DFT results

| Formula | Case | Theory | Remark | Result |
|---|---|---|---|---|
| amorphous InZnO_x (In/Zn = 1/2) | Zn atom (bonded to 4 O; 3.87 Å from the defect) at an O vacancy holding one H (charge -1; as H on metal; the missing O was bonded to 4 In; nearest metals In at 1.9 Å, In at 2.2 Å, In at 2.3 Å, In at 2.7 Å and Zn at 2.9 Å) | HSE06 on r²SCAN geometries | such values missed their lab check; a learned potential made the glass; it may ionize in a larger cell; metals trap two of the electrons, and in HSE06 such forms are almost never as stable as charge +1 | ⁶⁷Zn NQCC (C_Q) -17.7 MHz |
| (111)-oriented polar orthorhombic Hf$_{0.5}$Zr$_{0.5}$O$_{2}$ (space group Pca2_1) between short-circuited (0001)-oriented ruthenium electrodes | 6 cation planes thick, ordered alloy, hcp Ru strained to fit the film, abrupt single-domain model, polarization counted from cubic fluorite, with W in place of all the outermost cations and 1 O added for each outermost cation at its top interface, polarized away from the top interface, at the interface that the polarization points toward | r²SCAN+rVV10 | not checked against measurements; the film became distorted at an interface | areal number density of film O to electrode Ru contacts 6.6 per nm²; length of the shortest contact between oxygen in the film and ruthenium in the electrode 2.04 Å; mean interfacial bond length between film O and electrode Ru 2.09 Å; areal number density of film Zr to electrode Ru contacts 17.7 per nm²; length of the shortest contact between zirconium in the film and ruthenium in the electrode 2.95 Å; mean interfacial bond length between film Zr and electrode Ru 3.40 Å |